Computed values

Task: estimate the DFT-LDA result for TiReS4 [P-3m1] (at 1 GPa).
Answer: net magnetization 0.00 μB/atom

Task: estimate the rSCAN result for Hf₂FeZn [P4/mmm].
Answer: net magnetization 0.12 μB/atom

Task: estimate the r2SCAN meta-GGA result for Mn2Co2Al7 [C2/m].
Answer: net magnetization 0.60 μB/atom

Task: estimate the GAM result for YMnPdGe₂ [I-4m2] (keeping the YMnNiGe₂ lattice).
Answer: net magnetization 0.81 μB/atom

Task: estimate the mBEEF result for BaCrS₂ [P4/nmm].
Answer: net magnetization 1.00 μB/atom

Q: What does r2SCAN+SOC give for IrPt₄Ni₃ [I4/mmm]?
A: The net magnetization is 0.44 μB/atom.

Q: What does HSE06 hybrid DFT give for BeMnO₂ [I-42d] (remark: not the ground state)?
A: The net magnetization is 1.25 μB/atom.

Q: What does SOGGA give for NaCuCoTeSe [P3m1]?
A: The net magnetization is 0.34 μB/atom.

Task: estimate the DFT-LDA result for SrAg2CuF8 [I-4].
Answer: net magnetization 0.07 μB/atom

Q: What does DFT (PBEsol) give for GdNi2Al5 [Immm]?
A: The net magnetization is 0.88 μB/atom.

Q: What does WC give for Sc5Co4Pb [P4/mmm]?
A: The net magnetization is 0.04 μB/atom.

Q: What does r2SCAN meta-GGA give for Co6ZnGe [P4/mmm] (spins ferromagnetic)?
A: The net magnetization is 1.22 μB/atom.